DFT results

Q: What does mBEEF give for Ni3PdSi2 (space group P4mm)?
A: The V/N is 12 Å3/atom.

Q: What does HSE06+D3(BJ) give for Nb2CP2 (space group C2/m)?
A: The V/N is 13 Å3/atom.

Q: What does GGA-PBEsol give for TiHfSi (space group I4/mmm)?
A: The V/N is 17 Å3/atom.

Q: What does r2SCAN+rVV10 give for Cr7V (space group Pm-3)?
A: The V/N is 12 Å3/atom.